{"formula": "Ba1 Ir1 O6 Sn1", "sg": "P312, no. 149", "case": "in the BaIrGeO₆ lattice", "xc": "MACE-MPA-0 (machine-learned potential)", "remark": "without LO-TO splitting", "highest Γ-point phonon frequency [cm^-1]": 668}